At the DD-r2SCAN level, a vacancy of O next to a vacancy of Zr in HfZrO4 (Pc) (on the O site with 2 Hf + 1 Zr neighbours at a mean 2.11 Å, net spin 1 μB at charge +1 and 0 μB at charge 0, in a metastable form at charge 0) shows an E(0/+) - E_VBM of 1.90 eV and a donor ionization energy (0/+) of 4.43 eV.
At the PBEsol on HSE06 geometries level, an Y-on-Al substitution neighboring a Ti-on-Al substitution in wurtzite aluminum nitride (No. 186) (net charge 0, electron spin 1/2, roughly Cs local symmetry) shows a total net spin on aluminum atoms of 0.09 electrons, a total net spin on nitrogen atoms of 0.15 electrons, a total net spin on titanium atoms of 0.71 electrons and a total net spin on yttrium atoms of 0.05 electrons.